compound & space group & system & functional & result \\
\hline
TiSn$_3$S$_4$Te$_4$ & C2 & -0.75% biaxial strain in the (100) plane & r2SCAN & first-shell S bond distance (max.) 2.651 Å; ε$_⊥$ (normal to the (100) plane) 0.851 % \\
TaNb$_2$MoC$_4$ & Cm & - & PBEsol & heat of formation -0.48 eV per atom \\
BaSrCeFeO6 & F-43m & - & PBEsol+SOC & near-Fermi-level density of states (DOS, window half-width ≈ 0.2 eV) 0.479 states/eV per atom; largest local magnetic moment (spin contribution) 1.741 Bohr magnetons; largest magnitude of the atomic orbital moment μ$_L$ 0.077 Bohr magnetons \\
MoSi2-type Ti$_2$Pd & I4/mmm & - & LAK & near-Fermi-level density of states (DOS, window half-width ≈ 0.2 eV) 0.582 states/eV per atom; average v$_F$ 4.564 10⁵ m/s \\